Simulation summary

formula, symmetry, case, functional, remark, surface energy per unit area [J/m2]
CaPtP (calcium platinum phosphide), "P-6m2, no. 187", "(11-20) slab, 10.0 Å slab", vdW-DF, doubtful: it includes the strain energy of another functional's geometry, 1.10
Mg-In-Al compound Mg5In6Al, "Immm, no. 71", "(001) slab, 6.8 Å slab", HSE06, doubtful: it includes the strain energy of another functional's geometry, 0.64
Rh-Al compound Rh3Al, "I4/mmm, no. 139", "(100) slab, 5.7 Å slab", BEEF-vdW, doubtful: it includes the strain energy of another functional's geometry, 2.23
La-Zr-Pd compound LaZrPd2, "P4/mmm, no. 123", "(110) slab, 7.1 Å slab", PET-OMat-S (machine-learned potential), -, 0.83
Sc5Ir4In, P4/mmm, "(110) surface, 6.6 Å film", r2SCAN, -, 1.75
MgCu2GeSe4, I-42m, "(100) surface, 8.6 Å film", BEEF-vdW, doubtful: it includes the strain energy of another functional's geometry, 0.76
silver antimony sulfide (AgSbS2), "P2/c, no. 13", "(001) slab, 16.2 Å slab", PET-OMAD-S (machine-learned potential), -, 0.24
Cr-Ni compound CrNi2, "I4/mmm, no. 139", "(001) slab, 16.0 Å slab", HISS, doubtful: it includes the strain energy of another functional's geometry, 2.10